Relaxed structures from a DFT study of Co(CO)4 adsorbed on Al/Co-terminated CoAl(110) precovered with 4.4 H per nm²

They can include metastable forms and reference structures, such as a clean host or a free molecule. Learned potentials proposed many of the starting structures, and made any amorphous part.

A slab (Al32C4Co33H4O4), relaxed in rev-vdW-DF2 with the first 32 atoms held:
77
Lattice="9.8332 0 0 -3.2777 9.2708 0 0 0 22.5" pbc="T T F"
Al 0 0 6
Co 2.458 0 6
Al 4.917 0 6
Co 7.375 0 6
Co -0.819 2.318 6
Al 1.639 2.318 6
Co 4.097 2.318 6
Al 6.555 2.318 6
Al -1.639 4.635 6
Co 0.819 4.635 6
Al 3.278 4.635 6
Co 5.736 4.635 6
Co -2.458 6.953 6
Al 0 6.953 6
Co 2.458 6.953 6
Al 4.917 6.953 6
Co 0.819 1.159 8.007
Al 3.278 1.159 8.007
Co 5.736 1.159 8.007
Al 8.194 1.159 8.007
Al 0 3.477 8.007
Co 2.458 3.477 8.007
Al 4.917 3.477 8.007
Co 7.375 3.477 8.007
Co -0.819 5.794 8.007
Al 1.639 5.794 8.007
Co 4.097 5.794 8.007
Al 6.555 5.794 8.007
Al -1.639 8.112 8.007
Co 0.819 8.112 8.007
Al 3.278 8.112 8.007
Co 5.736 8.112 8.007
Al 0.001 0 9.984
Al 4.917 0 10.002
Co 7.371 0.012 9.993
Al 1.618 2.307 10.011
Co 4.081 2.336 10.033
Al 6.534 2.32 9.989
Co 8.996 2.316 9.994
Al -1.639 4.636 10.032
Co 0.842 4.63 10.033
Al 3.278 4.635 10.05
Co 5.714 4.64 10.033
Co 2.475 6.935 10.032
Co -2.441 6.954 9.994
Al 0.021 6.951 9.99
Al 4.937 6.964 10.011
Co -0.815 9.26 9.993
Co 0.768 1.097 11.94
Co 5.795 8.169 11.94
Al 3.262 1.116 12.035
Co 5.725 1.179 11.993
Co 7.288 3.393 11.956
Co -0.73 5.876 11.958
Co 0.834 8.091 11.994
Al 3.296 8.154 12.034
Al 8.177 1.158 12.087
Co 2.35 3.345 12.094
Al -0.095 3.493 12.077
Al 6.652 5.777 12.077
Co 4.206 5.927 12.093
Al -1.622 8.114 12.094
Al 4.844 3.517 12.197
Al 1.714 5.753 12.198
H 1.654 9.262 12.938
H 9.69 0.098 12.967
H 6.344 2.424 12.993
H 0.217 6.844 12.994
C 2.135 2.991 13.87
C 4.427 6.279 13.869
Co 3.284 4.632 14.003
O 1.687 2.318 14.733
O 4.876 6.951 14.732
C 4.435 3.841 15.104
C 2.148 5.419 15.124
O 5.127 3.373 15.899
O 1.469 5.883 15.932

A slab (Al32C4Co33H4O4), relaxed in rev-vdW-DF2 with the first 32 atoms held:
77
Lattice="9.8332 0 0 -3.2777 9.2708 0 0 0 22.5" pbc="T T F"
Al 0 0 6
Co 2.458 0 6
Al 4.917 0 6
Co 7.375 0 6
Co -0.819 2.318 6
Al 1.639 2.318 6
Co 4.097 2.318 6
Al 6.555 2.318 6
Al -1.639 4.635 6
Co 0.819 4.635 6
Al 3.278 4.635 6
Co 5.736 4.635 6
Co -2.458 6.953 6
Al 0 6.953 6
Co 2.458 6.953 6
Al 4.917 6.953 6
Co 0.819 1.159 8.007
Al 3.278 1.159 8.007
Co 5.736 1.159 8.007
Al 8.194 1.159 8.007
Al 0 3.477 8.007
Co 2.458 3.477 8.007
Al 4.917 3.477 8.007
Co 7.375 3.477 8.007
Co -0.819 5.794 8.007
Al 1.639 5.794 8.007
Co 4.097 5.794 8.007
Al 6.555 5.794 8.007
Al -1.639 8.112 8.007
Co 0.819 8.112 8.007
Al 3.278 8.112 8.007
Co 5.736 8.112 8.007
Al 0.001 -0.001 9.984
Al 4.917 0 10.003
Co 7.371 0.011 9.993
Al 1.619 2.307 10.011
Co 4.081 2.335 10.033
Al 6.534 2.32 9.989
Co 8.996 2.316 9.993
Al -1.638 4.635 10.032
Co 0.842 4.631 10.033
Al 3.278 4.635 10.05
Co 5.714 4.64 10.033
Co 2.476 6.935 10.033
Co -2.44 6.954 9.994
Al 0.022 6.951 9.991
Al 4.938 6.964 10.01
Co -0.815 9.26 9.993
Co 0.769 1.097 11.94
Co 5.796 8.169 11.94
Al 3.262 1.117 12.038
Co 5.725 1.178 11.993
Co 7.288 3.393 11.956
Co -0.729 5.877 11.958
Co 0.834 8.091 11.995
Al 3.298 8.153 12.034
Al 8.178 1.157 12.086
Co 2.348 3.347 12.094
Al -0.096 3.493 12.076
Al 6.654 5.775 12.075
Co 4.208 5.926 12.093
Al -1.621 8.114 12.094
Al 4.844 3.514 12.197
Al 1.716 5.754 12.199
H 1.688 9.239 12.938
H 9.692 0.097 12.967
H 6.348 2.421 12.993
H 0.217 6.845 12.995
C 2.114 3.006 13.871
C 4.45 6.264 13.868
Co 3.29 4.629 14.003
O 1.648 2.347 14.735
O 4.917 6.924 14.731
C 4.435 3.813 15.094
C 2.178 5.429 15.139
O 5.119 3.326 15.883
O 1.522 5.906 15.957

A slab (Al32C4Co33H4O4), relaxed in rev-vdW-DF2 with the first 32 atoms held:
77
Lattice="9.8332 0 0 -3.2777 9.2708 0 0 0 22.5" pbc="T T F"
Al 0 0 6
Co 2.458 0 6
Al 4.917 0 6
Co 7.375 0 6
Co -0.819 2.318 6
Al 1.639 2.318 6
Co 4.097 2.318 6
Al 6.555 2.318 6
Al -1.639 4.635 6
Co 0.819 4.635 6
Al 3.278 4.635 6
Co 5.736 4.635 6
Co -2.458 6.953 6
Al 0 6.953 6
Co 2.458 6.953 6
Al 4.917 6.953 6
Co 0.819 1.159 8.007
Al 3.278 1.159 8.007
Co 5.736 1.159 8.007
Al 8.194 1.159 8.007
Al 0 3.477 8.007
Co 2.458 3.477 8.007
Al 4.917 3.477 8.007
Co 7.375 3.477 8.007
Co -0.819 5.794 8.007
Al 1.639 5.794 8.007
Co 4.097 5.794 8.007
Al 6.555 5.794 8.007
Al -1.639 8.112 8.007
Co 0.819 8.112 8.007
Al 3.278 8.112 8.007
Co 5.736 8.112 8.007
Co 7.353 0.002 10.023
Al 9.827 0.003 10.033
Co -0.799 2.319 9.992
Al 1.662 2.314 9.984
Al 6.578 2.333 10.005
Al -1.638 4.639 9.977
Co 0.823 4.624 9.989
Al 3.282 4.633 10.003
Co 5.727 4.636 10.019
Al -0.018 6.941 10.011
Co 2.442 6.969 10.033
Al 4.899 6.955 9.987
Co 7.362 6.955 9.992
Co -0.8 9.259 10.033
Al 1.632 9.263 10.034
Co 4.119 2.315 10.052
Co 7.451 3.539 11.923
Co -0.877 5.739 11.941
Co 0.899 1.24 11.955
Co 5.83 1.225 11.995
Co 2.462 3.452 11.979
Al 1.632 5.741 12.021
Co 4.086 5.833 11.987
Co 5.644 8.037 11.956
Al 3.332 1.102 12.149
Al 8.273 1.152 12.094
Al 0.023 3.478 12.085
Al 6.545 5.804 12.08
Co 0.702 7.953 12.129
Al -1.745 8.131 12.079
Al 4.945 3.55 12.189
Al 3.202 8.158 12.211
H 3.276 4.64 12.916
H 1.876 2.202 12.986
H -1.486 4.529 12.969
H 4.71 7.056 12.997
C 5.426 1.833 13.681
C 0.44 7.433 13.788
Co 4.938 0.115 14.028
O 5.305 2.981 14.138
O 0.137 6.868 14.774
C 2.911 8.626 15.057
C 3.716 0.606 15.206
O 3.682 8.265 15.836
O 2.968 0.931 16.019

A slab (Al32C4Co33H4O4), relaxed in rev-vdW-DF2 with the first 32 atoms held:
77
Lattice="9.8332 0 0 -3.2777 9.2708 0 0 0 22.5" pbc="T T F"
Al 0 0 6
Co 2.458 0 6
Al 4.917 0 6
Co 7.375 0 6
Co -0.819 2.318 6
Al 1.639 2.318 6
Co 4.097 2.318 6
Al 6.555 2.318 6
Al -1.639 4.635 6
Co 0.819 4.635 6
Al 3.278 4.635 6
Co 5.736 4.635 6
Co -2.458 6.953 6
Al 0 6.953 6
Co 2.458 6.953 6
Al 4.917 6.953 6
Co 0.819 1.159 8.007
Al 3.278 1.159 8.007
Co 5.736 1.159 8.007
Al 8.194 1.159 8.007
Al 0 3.477 8.007
Co 2.458 3.477 8.007
Al 4.917 3.477 8.007
Co 7.375 3.477 8.007
Co -0.819 5.794 8.007
Al 1.639 5.794 8.007
Co 4.097 5.794 8.007
Al 6.555 5.794 8.007
Al -1.639 8.112 8.007
Co 0.819 8.112 8.007
Al 3.278 8.112 8.007
Co 5.736 8.112 8.007
Al 4.92 0.009 9.991
Co 7.373 0.017 9.992
Al 1.628 2.301 10.014
Co 4.086 2.341 10.032
Al 6.539 2.33 10.007
Co 8.997 2.314 9.993
Co 0.836 4.626 10.031
Co 5.71 4.641 10.034
Al 8.188 4.629 9.991
Al 0.016 6.941 10.039
Co 2.473 6.94 10.032
Co -2.445 6.952 9.991
Al 4.928 6.969 10.012
Al -3.27 9.266 9.975
Co -0.814 9.257 9.991
Al 3.268 4.643 10.053
Co 0.777 1.057 11.933
Co 5.818 8.186 11.932
Al 3.258 1.13 12.045
Co 5.726 1.182 11.996
Co 7.354 3.477 11.997
Co -0.846 5.702 11.964
Al 6.575 5.827 12.043
Co 0.891 8.17 11.964
Al 3.319 8.156 12.04
Al 8.176 1.173 12.074
Al -0.027 3.424 12.051
Co 2.373 3.364 12.093
Co 4.175 5.918 12.097
Al -1.557 8.054 12.121
Al 4.859 3.517 12.182
Al 1.625 5.801 12.225
H 9.654 0.125 12.98
H 6.393 2.431 12.959
H 8.039 4.702 12.974
H 1.801 9.202 12.974
C 2.13 3.015 13.876
C 4.39 6.3 13.867
Co 3.255 4.647 14.014
O 1.665 2.334 14.724
O 4.831 6.977 14.73
C 4.397 3.877 15.14
C 2.11 5.435 15.125
O 5.082 3.421 15.947
O 1.426 5.89 15.934

A slab (Al32C4Co33H4O4), relaxed in rev-vdW-DF2 with the first 32 atoms held:
77
Lattice="9.8332 0 0 -3.2777 9.2708 0 0 0 22.5" pbc="T T F"
Al 0 0 6
Co 2.458 0 6
Al 4.917 0 6
Co 7.375 0 6
Co -0.819 2.318 6
Al 1.639 2.318 6
Co 4.097 2.318 6
Al 6.555 2.318 6
Al -1.639 4.635 6
Co 0.819 4.635 6
Al 3.278 4.635 6
Co 5.736 4.635 6
Co -2.458 6.953 6
Al 0 6.953 6
Co 2.458 6.953 6
Al 4.917 6.953 6
Co 0.819 1.159 8.007
Al 3.278 1.159 8.007
Co 5.736 1.159 8.007
Al 8.194 1.159 8.007
Al 0 3.477 8.007
Co 2.458 3.477 8.007
Al 4.917 3.477 8.007
Co 7.375 3.477 8.007
Co -0.819 5.794 8.007
Al 1.639 5.794 8.007
Co 4.097 5.794 8.007
Al 6.555 5.794 8.007
Al -1.639 8.112 8.007
Co 0.819 8.112 8.007
Al 3.278 8.112 8.007
Co 5.736 8.112 8.007
Al 4.9 -0.001 10.035
Co 7.352 0.003 10.025
Co -0.805 2.315 9.989
Al 1.655 2.305 10.032
Co 4.116 2.318 10.049
Al 6.567 2.339 10.009
Al -1.629 4.634 9.968
Co 0.823 4.623 9.986
Al 3.285 4.643 9.989
Co 5.73 4.642 10.018
Al -0.007 6.937 10.017
Co 2.449 6.974 10.032
Al 4.905 6.965 10.003
Co 7.364 6.951 9.992
Co -0.805 9.256 10.031
Al 6.546 9.265 9.991
Co 2.531 3.531 11.946
Co 7.484 3.55 11.916
Co -0.857 5.692 11.935
Co 0.787 1.063 11.96
Co 5.793 1.219 12
Al 1.63 5.757 12.031
Co 4.094 5.827 11.987
Co 5.721 8.116 11.995
Al 8.198 1.197 12.064
Al 0.09 3.414 12.118
Al 6.546 5.816 12.066
Co 0.74 7.981 12.128
Al -1.662 8.057 12.057
Al 3.247 1.155 12.184
Al 4.971 3.547 12.204
Al 3.232 8.158 12.187
H 9.684 0.063 12.976
H 3.342 4.639 12.96
H 8.027 4.752 12.982
H 4.765 7.061 12.957
C 5.436 1.83 13.694
C 0.536 7.506 13.829
Co 4.944 0.1 14.043
O 5.346 2.967 14.171
O 0.215 6.877 14.772
C 2.949 8.663 15.067
C 3.743 0.604 15.241
O 3.741 8.338 15.84
O 3.015 0.924 16.073

A slab (Al32Co32H4), relaxed in rev-vdW-DF2 with the first 32 atoms held:
68
Lattice="9.8332 0 0 -3.2777 9.2708 0 0 0 22.5" pbc="T T F"
Al 0 0 6
Co 2.458 0 6
Al 4.917 0 6
Co 7.375 0 6
Co -0.819 2.318 6
Al 1.639 2.318 6
Co 4.097 2.318 6
Al 6.555 2.318 6
Al -1.639 4.635 6
Co 0.819 4.635 6
Al 3.278 4.635 6
Co 5.736 4.635 6
Co -2.458 6.953 6
Al 0 6.953 6
Co 2.458 6.953 6
Al 4.917 6.953 6
Co 0.819 1.159 8.007
Al 3.278 1.159 8.007
Co 5.736 1.159 8.007
Al 8.194 1.159 8.007
Al 0 3.477 8.007
Co 2.458 3.477 8.007
Al 4.917 3.477 8.007
Co 7.375 3.477 8.007
Co -0.819 5.794 8.007
Al 1.639 5.794 8.007
Co 4.097 5.794 8.007
Al 6.555 5.794 8.007
Al -1.639 8.112 8.007
Co 0.819 8.112 8.007
Al 3.278 8.112 8.007
Co 5.736 8.112 8.007
Al 0 0 9.997
Co 2.464 0 10.006
Al 4.916 0 10.016
Co 7.369 0.001 10.005
Al 1.625 2.319 10.017
Co 4.095 2.311 10.006
Al 6.543 2.315 10.001
Co 9.002 2.319 10.004
Al -1.639 4.636 10.048
Co 0.814 4.641 10.004
Al 3.277 4.636 10.014
Co 5.741 4.63 10.005
Co -2.447 6.952 10.005
Al 0.012 6.957 10.002
Co 2.46 6.96 10.006
Al 4.929 6.952 10.017
Co 2.433 3.468 11.937
Co 4.121 5.803 11.937
Co 0.783 1.129 11.965
Co 5.727 1.157 12.006
Co 7.311 3.405 11.976
Co -0.757 5.867 11.977
Co 0.829 8.115 12.007
Co 5.773 8.142 11.966
Al 8.184 1.148 12.082
Al 3.231 1.181 12.122
Al -0.024 3.481 12.144
Al 4.858 3.498 12.123
Al 1.696 5.773 12.122
Al 6.579 5.79 12.145
Al -1.63 8.124 12.085
Al 3.324 8.091 12.12
H 9.768 0.045 12.959
H 6.419 2.363 12.988
H 0.138 6.906 12.988
H 1.647 9.266 12.959
